La4PdAu3 (Pmm2) by r2SCAN → n(La 5d) per atom summed over filled states 2.2, lanthanum 5d band centre (filled states only, Fermi level at zero) -2.14 eV, n(La 4f) per atom summed over filled states 0.2, lanthanum 4f band centre (filled states only, Fermi level at zero) -2.18 eV, n(Pd 4d) per atom summed over filled states 9.2, palladium 4d band centre (filled states only, Fermi level at zero) -3.18 eV
CaYGa (Cmcm) by r2SCAN → n(Y 4d) per atom summed over filled states 2.0, yttrium 4d band centre (filled states only, Fermi level at zero) -1.44 eV, n(Ga 4s) per atom summed over filled states 1.2, gallium 4s band centre (filled states only, Fermi level at zero) -6.18 eV, n(Ga 4p) per atom summed over filled states 2.6, gallium 4p band centre (filled states only, Fermi level at zero) -1.95 eV
Ba4Ag3 (R-3m) by r2SCAN → n(Ba 5p) per atom summed over filled states 6.0, barium 5p band centre (filled states only, Fermi level at zero) -14.57 eV, n(Ag 4d) per atom summed over filled states 9.9, silver 4d band centre (filled states only, Fermi level at zero) -4.93 eV
Y2CmN3 (P-3m1) by r2SCAN → n(Y 4d) per atom summed over filled states 1.4, yttrium 4d band centre (filled states only, Fermi level at zero) -2.55 eV, occupation number n_6d per Cm atom 1.5, occupied Cm 6d band center relative to the Fermi level -2.62 eV, occupation number n_5f per Cm atom 7.1, occupied Cm 5f band center relative to the Fermi level -2.29 eV
Y4SnSb2Se (P2/m) by r2SCAN+rVV10 → n(Y 4d) per atom summed over filled states 2.0, yttrium 4d band centre (filled states only, Fermi level at zero) -2.57 eV, n(Sn 5s) per atom summed over filled states 1.4, tin 5s band centre (filled states only, Fermi level at zero) -7.11 eV, n(Sn 5p) per atom summed over filled states 3.2, tin 5p band centre (filled states only, Fermi level at zero) -1.45 eV
BaAg2SiSe2S2 (C2) by r2SCAN+rVV10 → n(Ag 4d) per atom summed over filled states 9.9, silver 4d band centre (filled states only, valence band top at zero) -4.03 eV, n(Ba 5p) per atom summed over filled states 6.0, barium 5p band centre (filled states only, valence band top at zero) -13.44 eV, n(Si 3p) per atom summed over filled states 2.2, n(Se 4p) per atom summed over filled states 4.9
graftonite-type Mn3(PO4)2 by r2SCAN+U → n(Mn 3d) per atom summed over filled states 5.2, manganese 3d band centre (filled states only, valence band top at zero) -2.57 eV, n(P 3p) per atom summed over filled states 1.0, phosphorus 3p band centre (filled states only, valence band top at zero) -6.51 eV, n(O 2p) per atom summed over filled states 5.1, oxygen 2p band centre (filled states only, valence band top at zero) -4.29 eV
AgInSiSe4 (I-4) by r2SCAN+rVV10 → n(Ag 4d) per atom summed over filled states 9.8, silver 4d band centre (filled states only, valence band top at zero) -2.86 eV, n(In 5s) per atom summed over filled states 1.0, indium 5s band centre (filled states only, valence band top at zero) -5.98 eV, n(In 5p) per atom summed over filled states 1.6, n(Si 3p) per atom summed over filled states 2.3
Ti2Ni3Al (P4/mmm) by r2SCAN → n(Ti 3d) per atom summed over filled states 2.9, titanium 3d band centre (filled states only, Fermi level at zero) -2.42 eV, n(Ni 3d) per atom summed over filled states 8.8, nickel 3d band centre (filled states only, Fermi level at zero) -2.52 eV, n(Al 3p) per atom summed over filled states 2.6, aluminum 3p band centre (filled states only, Fermi level at zero) -4.17 eV
In6Ga5Sn (C2/m) by r2SCAN → n(In 5s) per atom summed over filled states 1.2, indium 5s band centre (filled states only, Fermi level at zero) -4.92 eV, n(In 5p) per atom summed over filled states 1.7, indium 5p band centre (filled states only, Fermi level at zero) -3.89 eV, n(Ga 4s) per atom summed over filled states 1.2, gallium 4s band centre (filled states only, Fermi level at zero) -5.69 eV
TaNbNiP (P21/m) by r2SCAN → n(Ta 5d) per atom summed over filled states 4.1, tantalum 5d band centre (filled states only, Fermi level at zero) -2.76 eV, n(Nb 4d) per atom summed over filled states 4.4, niobium 4d band centre (filled states only, Fermi level at zero) -2.80 eV, n(Ni 3d) per atom summed over filled states 8.7, nickel 3d band centre (filled states only, Fermi level at zero) -2.71 eV
UPo3 (P21/m) by r2SCAN+rVV10 → n(U 6d) per atom summed over filled states 2.5, uranium 6d band centre (filled states only, valence band top at zero) -2.77 eV, n(U 5f) per atom summed over filled states 2.9, uranium 5f band centre (filled states only, valence band top at zero) -0.64 eV, n(Po 6p) per atom summed over filled states 4.1, polonium 6p band centre (filled states only, valence band top at zero) -2.18 eV